According to LAK on r²SCAN geometries, an O atom (bonded to 1 In, 1 Ga and 1 Zn; 3.74 Å from the defect) at interstitial H (charge +1; as a hydroxyl; nearest metals Ga at 2.4 Å, Ga at 2.6 Å, In at 2.7 Å, In at 2.8 Å and Ga at 2.9 Å) in a-InGaZnO4 (cooling rate 270 K/ps) (remark: such values missed their lab check; a learned potential made the glass) has a NQCC C_Q for ¹⁷O of 5.09 MHz.